Calculated properties

According to SevenNet-0 (machine-learned potential), ordered CdAl1.5Ga0.5S4 in C2, #5 has a B_0 of 36 GPa.